{"compound": "BaSrPdGa", "space_group": "#160", "method": "r²SCAN+rVV10", "5d-projected local density of states at the Fermi level per eV per barium atom": 0.88, "4d-projected local density of states at the Fermi level per eV per strontium atom": 0.64, "4d-projected local density of states at the Fermi level per eV per palladium atom": 0.23, "4s-projected local density of states at the Fermi level per eV per gallium atom": 0.066, "4p-projected local density of states at the Fermi level per eV per gallium atom": 1.12}
{"compound": "YCo2SiP", "space_group": "I4mm", "method": "r2SCAN", "NN Co–P separation [Å]": 2.23, "NN Co–Si separation [Å]": 2.26, "NN Y–P separation [Å]": 3.00}
{"compound": "YIrSi₃", "space_group": "#107", "method": "r2SCAN", "R(450 nm) [%]": 55, "R(550 nm) [%]": 53, "R(633 nm) [%]": 56, "R(650 nm) [%]": 56}
{"compound": "SrCaSbF₂", "space_group": "#107", "method": "r2SCAN", "D(EF) [per eV per atom]": 0.14}
{"compound": "sodium hexachloropalladate(IV)", "space_group": "#148", "method": "HSE06", "calculated bandgap [eV]": 2.53}
{"compound": "CoSn", "space_group": "#12", "method": "r2SCAN", "Fermi-level DOS including spin-orbit effects [per eV per atom]": 0.44}
{"compound": "kieserite-type NiSeO₄·H₂O", "method": "r²SCAN+U", "magnitude of the H quadrupole coupling constant [MHz]": 0.206, "highest-frequency H NQR line [MHz]": 0.159, "Vzz(Se) [×10²¹ V/m²]": -2.45, "asymmetry parameter η of the Se EFG tensor": 0.81}
{"compound": "BaZn₆Ga₁₂", "space_group": "#166", "method": "r2SCAN", "magnitude of the Zn quadrupole coupling constant [MHz]": 7.02, "highest-frequency Zn NQR line [MHz]": 1.90}
{"compound": "Sr2Ni5B4", "space_group": "C2/m", "method": "r2SCAN", "R(450 nm) [%]": 46, "R(550 nm) [%]": 50, "R(633 nm) [%]": 55, "R(650 nm) [%]": 56}
{"compound": "FeRh₂Ir", "space_group": "#65", "method": "r2SCAN", "average QTAIM charge of Fe [e]": 0.74, "average QTAIM charge of Rh [e]": -0.21, "average QTAIM charge of Ir [e]": -0.32}
{"compound": "HfV₃O₉", "space_group": "#9", "method": "HSE06", "calculated bandgap [eV]": 1.84}
{"compound": "ScFe₁₀Si₂", "space_group": "#71", "method": "r2SCAN", "elastic constant C11 [GPa]": 262, "elastic constant C12 [GPa]": 86.2, "elastic constant C13 [GPa]": 88.6, "elastic constant C22 [GPa]": 294, "elastic constant C23 [GPa]": 71.8, "elastic constant C33 [GPa]": 289}
{"compound": "Sr2CaIn2Sb4", "space_group": "C2/m", "method": "HSE06", "calculated energy gap including spin-orbit interaction [eV]": 0.00}
{"compound": "Rb₃Cu₂F₆", "space_group": "#139", "method": "r²SCAN+U", "Bader volume averaged over Rb sites [Å3]": 24.2, "Bader volume averaged over Cu sites [Å3]": 12.4, "Bader volume averaged over F sites [Å3]": 14.5}
{"compound": "Cs₂RhU₃O₁₂", "space_group": "#166", "method": "r²SCAN shifted to the HSE06 gap", "refractive index n (λ → ∞)": 2.27, "clamped-ion dielectric permittivity ε(∞)": 5.17, "real part of the complex refractive index at 589 nm": 2.30, "Δn(λ → ∞)": 0.217, "optical anisotropy Δn (589 nm)": 0.368, "absorption threshold for vertical transitions at α = 1 μm⁻¹ [eV]": 1.59}
{"compound": "Rb₂CuICl₃", "space_group": "#41", "method": "r²SCAN+U+rVV10", "magnitude of the spin contribution to the copper magnetic moment in the presence of SOC [μB]": 0.52}